Task: estimate the PBEsol result for Ag substituting for Au in Pt3Au2 (P-3m1) (1 in 14).
Answer: electronic DOS in a window of about ±0.4 eV centered on the Fermi energy 0.948 states/eV per atom

Q: What does PBEsol give for a neutral Y antisite on the Ca site in YMg6Ca (#123) (32-atom cell)?
A: The electronic DOS in a window of about ±0.4 eV centered on the Fermi energy is 0.793 states/eV per atom.

Task: estimate the LDA result for PtVS4 (#12).
Answer: electronic DOS in a window of about ±0.4 eV centered on the Fermi energy 0.496 states/eV per atom, spin polarization near the Fermi level 12.92 % and max. atomic spin moment ms 0.648 Bohr magnetons

Task: estimate the LDA result for Co2MoNbSi2 (#31).
Answer: electronic DOS in a window of about ±0.4 eV centered on the Fermi energy 0.645 states/eV per atom